Within PBEsol+DMFT, In2VFCl4 (space group P4/mmm) is found to have a largest screened d-shell local moment in the paramagnetic phase of 2.020 μ_B and a highest instantaneous on-site magnetic moment of the d electrons of 2.214 μ_B.
Within HSE06, the (001) surface of RuAl2 (space group I4/mmm) (12.6 Å film) (remark: doubtful) is found to have a work function of 2.70 eV.
rhombohedral BaPdGe2 (space group R-3m) was studied in MACE-MPA-0 (machine-learned potential) (remark: without LO-TO splitting), where its highest Γ-point phonon frequency equals 158 cm^-1.
Neutral antisite Zn on the Cd sublattice (Zn_Cd) (site 3 of 4) in monoclinic ordered Mg0.125Cd0.5Zn0.375S (space group Cm) (relative to the pure elements, supercell of 32 atoms) was studied in HSE06, where its defect formation energy equals -0.39 eV.
The neutral Pd vacancy (V_Pd) (11-fold site) in tetragonal ScPd5S (space group P4/mmm) (28-site supercell) was studied in r2SCAN, where its DOS near E_F (about ±0.4 eV) equals 0.405 states/eV per atom.
Zr replacing Zn (Zr_Zn) in zinc metagermanate ilmenite (1-in-8 replacement) was studied in MS-PBEl (remark: doubtful: it includes the strain energy of another functional's geometry), where its substitutional energy equals -2.44 eV.
Se substituting for P (next to 4 Al) in In3Al3N4P2 (space group P1) (1 in 4) was studied in r2SCAN, where its lattice constant a equals 3.503 Å, its cell parameter along the b axis equals 5.891 Å, its c-axis length equals 9.543 Å, its average distance from the dopant site to its 4 nearest neighbors equals 2.504 Å and its volumetric strain based on volume per atom equals 1.901 %.
Within PBEsol, a (10-10) film of ZrTiMn4 (about 12 Å thick) is found to have a work function of 3.67 eV.